At the optB88-vdW//rev-vdW-DF2 level, the reaction AlH3(N(CH3)3)* → AlH2(N(CH3)3)* + H* on Mo(110) precovered with 2.3 acac per nm² (1.75 nm² cell, acac: acetylacetonate) (remark: the same calculation in rev-vdW-DF2 missed its lab check on clean surfaces' barriers; the layer has a lower arrangement that the search missed) shows a transition-state energy referenced to the vapour-phase reactant of -2.61 eV.

At the HSE06 on r2SCAN geometries level, an In atom (bonded to 4 O; to 5 O without the defect; 2.35 Å from the defect) at an O vacancy (charge +2; the missing O was bonded to 2 In and 1 Ga; nearest metals In at 2.1 Å, In at 2.4 Å, Ga at 2.8 Å, Ga at 3.1 Å and Zn at 3.3 Å) in amorphous In-Ga-Zn oxide (In:Ga:Zn = 2:3:1) (remark: such values missed their lab check, which had only other elements; a learned potential made the glass; includes a lasting rearrangement of the glass) shows a ¹¹⁵In nuclear quadrupole coupling constant (C_Q) of -414 MHz.

At the binary-encounter-Bethe (BEB) theory on G0W0 levels//ωB97X-D3(BJ) level, gaseous CClI (name: chloroiodomethylene) (remark: not checked against measurements) shows a total ionization cross section at an incident electron energy of 10 eV of 0.0960 Å², a total ionization cross section at an incident electron energy of 12 eV of 0.904 Å², a total ionization cross section at an incident electron energy of 15 eV of 2.46 Å², a total ionization cross section at an incident electron energy of 20 eV of 5.09 Å², a total ionization cross section at an incident electron energy of 30 eV of 8.36 Å² and a total ionization cross section at an incident electron energy of 50 eV of 10.5 Å².

According to RPBE on r2SCAN geometries, Zn_i in hexagonal VN (P-6m2, hexagonal) (remark: not checked against measurements; a structure wasn't relaxed in its final electronic state) has a solution energy of Zn relative to bulk Zn of 9.60 eV.

At the PW6B95-D3(BJ)//ωB97X-D3(BJ) level, the gas-phase oxidative addition MoCp2 + GeH4 → MoH(GeH3)Cp2 (remark: the same calculation in ωB97M-V missed its lab check on activation energies; spin-contaminated) shows an enthalpy barrier at 298 K with respect to the free reactants on the singlet potential energy surface of 21.1 kJ/mol.

At the DFT-r2SCAN level, a Si dangling bond (backed by three Si) with added S near the interface of SiO2 on Si0.75Ge0.25(001) strained to Si (0.8 Å into the Si0.75Ge0.25 from interface 2) (remark: one site in one model; the site was built around H, so may be tight; a lower structure may be missing; the passivant also bonds to other atoms; the defect moves or rebonds away from this site; a nearby site is lower; not checked against measurements) shows an energy gain on capture of a free S atom (positive if bound) without change of the charge state 0 of 2.98 eV.

At the ωB97X-D3(BJ) level, the gas-phase protolysis Mo(N(CH3)2)4 + (CH3)3CNH2 → Mo((CH3)3CNH)(N(CH3)2)3 + HN(CH3)2 shows a distance between the Mo and N atoms of the reacting bond in the first reactant of 1.93 angstrom, a Mayer bond order (MBO) of the reactive Mo–N bond in the first reactant of 0.96, a Hirshfeld atomic charge on molybdenum in reactant 1 of 0.64 e, a separation between the H and N atoms of the second reactant's reacting bond of 1.02 angstrom and a BO_Mayer(H–N) of the reacting bond in reactant 2 of 0.99.

At the rev-vdW-DF2 on r2SCAN+rVV10 geometries level, the reaction Si-CH3 + CH3OH → Si-OCH3 + CH4 of one molecule with one Si-CH3 bond in Si22C22O33H66 model of organosilicate glass (SiCOH) with a methyl-to-silicon ratio of 1 (at one 1.86 Å bond picked as typical, with the attacked Si bonded to 2 O and 2 C, and the leaving C to 3 H and 1 Si at angles of 110°, 111° and 112° to the bond) (remark: not checked against measurements; the glass is a bond-switching model) shows a pre-reaction complex (PRC) formation energy from the free gas molecule and the empty glass host of -0.24 eV.

At the RPBE ΔSCF on r2SCAN+rVV10 geometries level, a Hf atom (in C13H17HfO; bonded to O and 10 C, and to O of the surface) of reacted Hf(MeCp)2Me(OMe) (split into C13H17HfO (on O) and CH3 (on Ru)) on Ru(0001), with a quarter layer of O in hcp hollows (2×2) (coverage 0.57 per nm²) (remark: not checked against measurements; other products may be lower; less sure for a transition metal in a compound) shows a core-level Hf 4f7/2 binding-energy shift (relative to Hf bonded to O and 11 C in gaseous Hf(MeCp)2Me(OMe), after adding the adsorbate-free surface's work function) of 0.36 eV.

According to G0W0@ωB97X-D3(BJ)//ωB97X-D3(BJ), gaseous BaH2 (name: barium dihydride) has a binding energy of occupied level 1 counted down from the HOMO, degenerate levels counted once of 7.1 eV.

According to HSE06 ΔSCF on r2SCAN+rVV10 geometries, a surface Hf atom (bonded to 6 O, and to O of the adsorbate; 3.0 Å below the adsorbate-free surface's top heavy atom) beside the adsorbed product of the step O-AlMe2* + H2O → O-AlMe(OH)* + CH4 (earlier: AlMe3 monomer binds at O-H and loses Me as CH4) on non-crystalline HfO2 carrying 6.7 OH per nm² of surface (coverage 0.84 per nm²) (remark: its lab check passed, but had no case like this; one small patch, and a learned potential made the glass; the product may have lower forms; less sure for a transition metal in a compound) has a Hf 4f7/2 binding energy shift relative to the substrate peak of 0.52 eV.

At the ωB97M-V/SMD//B3LYP-D4 level, Zr–O bond cleavage in Zr(OH)F2-OZr(OH)3 (a cluster model of ZrO2) by H3PO4 in aqueous solution (3 further explicit waters, etchant at 1 mol/L, a path on which the metal first binds the new group) (remark: this method missed its lab check; the metal has fewer neighbors than in many solids, so may react far more easily than its film; the metal may hold too few waters; ωB97M-V's barriers on metals are below measured ones; forms with a further bridge, which can be much lower, were left out) shows an overall free-energy barrier ΔG‡ (25 °C, largest climb from the reactants or any earlier minimum) of 48.8 kJ/mol and a lg(k/s⁻¹) per bond from Eyring theory at 25 °C and c(etchant) = 1 mol/L of 4.2.

At the r2SCAN+rVV10//rev-vdW-DF2 level, the reaction H2* + I* → HI* + H* on Si-terminated ZrSi2(021) (axes c < a < b) (remark: the same calculation in rev-vdW-DF2 missed its lab check) shows an E_act vs. separately adsorbed reactants of 1.47 eV.

At the r2SCAN+rVV10//rev-vdW-DF2 level, adsorbed SiH2Cl2 on Si-terminated TaSi2(10-12) carrying 9.2 pre-adsorbed Cl per nm² (1.53 nm² cell) (remark: the same calculation in rev-vdW-DF2 missed its lab check on clean surfaces; the surface itself rearranges; the layer rearranges into a lower form than its reference; it may split as it lands; an adsorbed state may be short-lived; may include a further rebuilding of the surface; the layer is metastable; it binds differently on the clean surface) shows an E_ads − E_ads(clean surface), positive if weaker of 0.59 eV.

According to DFT-PBEsol, the band of the torsion of SH bonded to Mo (one mode per cell) at the reacting site after the step O-MoCl4* + H2S → O-MoCl3(SH)* + HCl (earlier: MoCl5 binds at O-H and loses Cl as HCl) on OH-terminated α-cristobalite SiO2(101) with 4.9 single Si-OH groups per nm² (1.6 nm² cell) (remark: not checked against measurements; the product may have lower forms) has an out-of-plane IR intensity per cell of 7.7 km/mol.

According to r2SCAN+rVV10//rev-vdW-DF2, the reaction Pt(CH3)3(Cp)* → Pt(CH3)2(Cp)* + CH3* on Pt(111) (remark: the same calculation in rev-vdW-DF2 missed its lab check) has an energy barrier for the surface reaction from the adsorbed initial state of 1.33 eV and a transition-state energy referenced to the vapour-phase reactant of -0.33 eV.

According to DFT-PBEsol, rhenium at the coincidence-lattice interface between the (111) face of Cu and the (0001) face of Ru (one solute atom per 0.72 nm², matched at 13:12 surface cells, rotated by 16.1°, Ru strained by -2.7% and -2.7%) (remark: not checked against measurements; an idealized interface, with no sites tried inside the Ru) has a segregation energy at the most stable site, relative to a substitutional site in bulk Cu (negative = favorable segregation) of -1.09 eV.

According to rev-vdW-DF2, CH3N(C)CHCH(O)N(CH2)CH3* on Co(0001) has a net Bader charge of the adsorbate of -1.31 e, an adsorption-induced work function shift Δφ for a surface area of 0.85 nm² per adsorbate of -1.54 eV and a maximum harmonic vibrational wavenumber of the adsorbate of 3041 cm^-1.

At the DFT-HSE06 level, the (V_C + V_C) complex in cubic C (Fd-3m, cubic) (net spin 0 μB at charge +2 and 1 μB at charge +1) (remark: such values missed their lab check) shows a ΔE_rel at q = +2, initial geometry q = +1 of 0.11 eV, a Huang–Rhys factor S for relaxation in charge state +2 from the geometry of charge state +1 of 1.4, an effective mode energy in charge state +2, one-dimensional +2/+1 configuration coordinate of 74 meV, a ΔE_rel at q = +1, initial geometry q = +2 of 0.11 eV, a Huang–Rhys factor S for relaxation in charge state +1 from the geometry of charge state +2 of 1.4 and an effective mode energy in charge state +1, one-dimensional +2/+1 configuration coordinate of 76 meV.

According to r2SCAN on r2SCAN+rVV10 geometries, intact adsorbed SiMe3(OH) on bare Rh(111) (coverage 1.01 per nm²) has a Φ_(surface+adsorbate) of 4.04 eV.

At the rev-vdW-DF2 level, OH* dissociation to H* + O* on O-precovered (11.8 nm⁻²) Si-terminated Mo3Si(110) (1.35 nm² cell) (remark: the layer has a lower arrangement that the search missed; the surface itself rearranges; the layer rearranges into a higher form than its reference, and a lower one may exist) shows a dTS(O-H), breaking bond of 1.41 angstrom, a rigid-slab imaginary frequency at the first-order saddle point, given as a positive number of 1145 cm^-1, a total net Bader charge of the adsorbed species in the TS geometry of -1.27 e and a zero-point energy correction to the forward activation energy of -0.15 eV.

At the DFT-r2SCAN level, Ta_i in α-GaN (net spin 1 μB at charge +2 and 0 μB at charge +1, in a metastable form at charge +1) (remark: the same atoms are lower as another defect; one charge would lose its carrier to a band; one vibration describes it poorly; such barriers missed their lab check, and real ones can be far lower) shows a classical thermal barrier for electron capture from the 1D configuration-coordinate model, starting charge state +2 of 0.29 eV.

At the HSE06 on r2SCAN geometries level, an O atom (bonded to 2 In and 2 Ga; to 3 In and 2 Ga without the defect; 3.50 Å from the defect) at an O vacancy holding one H (charge +1; as H on metal; the missing O was bonded to 2 In and 2 Ga; nearest metals Ga at 1.8 Å, Ga at 2.6 Å, In at 2.7 Å, Ga at 3.5 Å and Ga at 3.5 Å) in non-crystalline In-Ga oxide of metal composition In:Ga = 2:1 (remark: such values missed their lab check; a learned potential made the glass; includes a lasting rearrangement of the glass) shows a ¹⁷O quadrupole coupling C_Q (eQV_zz/h) of -3.91 MHz.

At the r2SCAN ΔSCF on r2SCAN+rVV10 geometries level, an O atom (in C5MoO5; bonded to C and Mo) of reacted Mo(CO)6 (split into C5MoO5 (on Ni) and CO (on Ni)) on clean Ni(111) (coverage 1.20 per nm²) (remark: its lab check passed, but had no case like this; other products may be lower) shows a binding energy of the O 1s photoemission line (zero at the Fermi level, calibrated using one measured line) of 531.07 eV.